When Ba2ScHO3 (space group P4/nmm) is calculated with r²SCAN shifted to the HSE06 gap, the E<sub>onset</sub> (direct absorption, α = 1/μm) is 5.14 eV, the calculated onset–gap separation (E<sub>onset</sub> − E<sub>gap</sub>) is 0.23 eV, the E<sub>onset</sub> (direct absorption, α = 10/μm) is 5.50 eV, the direct absorption coefficient at 589 nm is 0.00 per μm and the theoretical maximum power conversion efficiency of a 0.5 μm thick solar cell from direct absorption is 0.0 %.
When cubic Na<sub>3</sub>NbSe<sub>4</sub> (space group P-43m) is calculated with r²SCAN+rVV10, the average net Bader charge per Na atom is 0.86 e, the average net Bader charge per Nb atom is 1.69 e and the average net Bader charge per Se atom is -1.07 e.
We ran r2SCAN meta-GGA on monoclinic SrAu<sub>2</sub>Al<sub>3</sub> (space group C2/m) (remark: metallic, and in good metals electrons carry most of the heat) and found that its bulk-to-shear modulus ratio is 2.07, its speed of longitudinal sound waves is 4.29 km s⁻¹, its transverse acoustic velocity is 2.32 km s⁻¹, its mean acoustic wave velocity is 2.59 km s⁻¹, its Debye characteristic temperature is 283 K and its κ<sub>min</sub> is 0.67 W/(m·K).
We ran HSE06 hybrid DFT on monoclinic Cs<sub>2</sub>AcBiSe<sub>4</sub> (space group P2/m) and found that its calculated smallest valence-to-conduction band separation at the same k-point is 2.55 eV, its calculated band gap in the presence of spin-orbit coupling is 1.78 eV and its calculated lowest direct energy gap with spin–orbit effects is 2.04 eV.
When monoclinic Ti<sub>2</sub>VTe<sub>4</sub> (space group Cm) is calculated with r2SCAN meta-GGA, the net magnetic moment μ is 0.00 μB per atom.
When orthorhombic Mg<sub>6</sub>Ir<sub>5</sub>Cu (space group Cmmm) is calculated with r2SCAN meta-GGA, the spectral width of the indefinite-permittivity range is 0.00 eV and the average interband ε₂ between 800 and 2500 nm is 35.
When orthorhombic Pd<sub>8</sub>PtSb<sub>2</sub> (space group Immm) is calculated with r2SCAN meta-GGA, the ε′(633 nm) is -7.3 and the absorptive part ε<sub>2</sub> of the complex permittivity for 633 nm light is 20.
We ran r2SCAN meta-GGA on rhombohedral CaGa<sub>2</sub>O(BO<sub>3</sub>)<sub>2</sub> (space group R32) and found that its average net Bader charge per Ca atom is 1.66 e, its average net Bader charge per Ga atom is 2.01 e, its average net Bader charge per B atom is 2.42 e and its average net Bader charge per O atom is -1.50 e.
When CaLaCuSeS2 (space group Cmcm) is calculated with r²SCAN shifted to the HSE06 gap, the index of refraction along a at a wavelength of 589 nm is 2.68, the refractive index n along [010] at λ = 589 nm is 2.61 and the RI at 589 nm (along c) is 2.68.
We ran r²SCAN with spin–orbit coupling on tetragonal AlTiTaO<sub>6</sub> (space group P4<sub>2</sub>nm) and found that its spin splitting ΔE<sub>VB</sub> is 0.00 meV and its spin splitting Δ<sub>CB</sub> is 0.00 meV.
When monoclinic KTl<sub>2</sub>NpBr<sub>8</sub> (space group C2/m) is calculated with r²SCAN+rVV10, the abs(m<sub>spin</sub>) on Np (SOC) is 2.84 Bohr magnetons and the total m<sub>s</sub> (with SOC) is 3.85 μB per formula unit.
We ran r²SCAN+U on trigonal nickel(II) niobate (space group P321) and found that its hull distance is 17 meV per atom and its mass per unit volume is 5.71 g/cm³.
We ran HSE06 hybrid DFT on orthorhombic KTa<sub>3</sub>O<sub>6</sub>(TeO<sub>3</sub>)<sub>2</sub> (space group Pbcm) and found that its calculated VBM–CBM gap is 4.40 eV.
When CaAu2SnSe4 (space group I222) is calculated with r²SCAN+rVV10, the electron mass parallel to the a-axis is 0.31 m0, the electron effective mass m<sub>e</sub>* along the b direction is 0.38 m0 and the c-axis electron effective mass is 1.4 m0.
In experiments on AgTe (Pnma), the density is 7.58 g/cm³ (empressite, from X-ray cell). We ran r²SCAN+rVV10 on empressite (AgTe) and found that its hull distance is 8 meV per atom, its atomisation energy per atom is 2.89 eV/atom, its mass per unit volume is 7.56 g/cm³ and its formation energy with SOC is -0.046 eV/atom.
We ran r2SCAN meta-GGA on orthorhombic CaY<sub>5</sub>Zn<sub>6</sub> (space group Cmmm) and found that its average net Bader charge per Ca atom is 1.30 e, its average net Bader charge per Y atom is 1.49 e and its average net Bader charge per Zn atom is -1.45 e.
When tetragonal SrCuAuP (space group P4/nmm) is calculated with r2SCAN meta-GGA, the average net Bader charge per Sr atom is 1.42 e, the average net Bader charge per Cu atom is 0.22 e, the average net Bader charge per Au atom is -0.46 e and the average net Bader charge per P atom is -1.18 e.
We ran r²SCAN+U on monoclinic Ba<sub>2</sub>Ni(PO<sub>4</sub>)<sub>2</sub> (space group P2<sub>1</sub>/c) and found that its hole band mass in a direction inclined at 15° to [001] is 24 m0 and its hole mass along the b-axis is 37 m0.
We ran r2SCAN meta-GGA on tetragonal La<sub>2</sub>MnO<sub>2</sub>Se<sub>2</sub> (space group P-4m2) and found that its electric field gradient (EFG) V<sub>zz</sub> at lanthanum nuclei is 8.28 ×10²¹ V/m², its EFG asymmetry parameter η at the La site is 0.29, its La quadrupolar coupling magnitude is 41.3 MHz, its position of the highest-frequency peak in the lanthanum NQR spectrum is 8.76 MHz, its electric field gradient (EFG) V<sub>zz</sub> at manganese nuclei is -0.32 ×10²¹ V/m² and its EFG asymmetry parameter η at the Mn site is 0.00.
We ran r2SCAN meta-GGA on monoclinic Fe<sub>6</sub>Ni<sub>2</sub>Pt (space group C2/m) and found that its mean atomic volume is 12.1 Å^3/atom.
When monoclinic Pd<sub>8</sub>GeBi<sub>2</sub> (space group C2/m) is calculated with r2SCAN meta-GGA, the 4d-projected local density of states at the Fermi level per eV per palladium atom is 0.25, the 4s-projected local density of states at the Fermi level per eV per germanium atom is 0.070, the 4p-projected local density of states at the Fermi level per eV per germanium atom is 0.30, the 6s-projected local density of states at the Fermi level per eV per bismuth atom is 0.062 and the 6p-projected local density of states at the Fermi level per eV per bismuth atom is 0.42.
When orthorhombic ZnCrN<sub>2</sub> (space group Pna2<sub>1</sub>) is calculated with HSE06 hybrid DFT, the calculated VBM–CBM gap is 0.51 eV.
When trigonal K<sub>3</sub>AtBr<sub>2</sub> (space group P-3m1) is calculated with r²SCAN+rVV10, the hull distance is 9 meV per atom, the mass per unit volume is 3.50 g/cm³ and the formation energy with SOC is -1.766 eV/atom.
We ran HSE06 hybrid DFT on NaUI4Br2 (space group C2) and found that its calculated smallest valence-to-conduction band separation at the same k-point is 1.99 eV.